r²SCAN gives Zn8Ge3SiO16 (No. 81) a bulk modulus of 131 GPa.
r²SCAN gives Ni3Ga2Al (Cmmm) a theoretical band gap of 0.00 eV.
r²SCAN gives Ni16Tm6Si7 (No. 225) a density of 9.20 g/cm³, an energy above competing phases of 3 meV/atom and a states at Fermi level of 0.66 per eV per atom.
r²SCAN gives Li2Si4O9 (No. 15) a formation energy of -2.90 eV per atom.
r²SCAN+U gives V3CaO4 (No. 65) a bulk modulus of 166 GPa.
r²SCAN+rVV10 predicts that the (001) face of MoPb15S16 (No. 139) has a surface energy of 0.38 J/m².
r²SCAN predicts that Ca3La2Sb3O14 (C2/m) has an elongation of the equilibrium shape of 1.3, a flatness of the equilibrium shape of 1.08, a mean surface energy of the equilibrium shape of 1.03 J/m², a formation energy of a 5 nm particle of -2.480 eV per atom and a sphericity of the equilibrium shape of 0.89.
HSE06 predicts that BiAg2F5 (No. 62) has a formation energy of -1.76 eV per atom.
HSE06 gives BaNaB3O6 (No. 20) a theoretical band gap of 6.37 eV.
r²SCAN+rVV10 predicts that neutral Va_Ag in InCd2HgAgTeS4 (No. 20) has a change of the net moment by a vacancy of 0.00 μB.
HSE06 gives In2ZnCu2S5 (No. 8) a theoretical band gap of 1.19 eV.
r²SCAN predicts that Al3Ni5Mn4 (No. 156) has a bulk modulus of 142 GPa.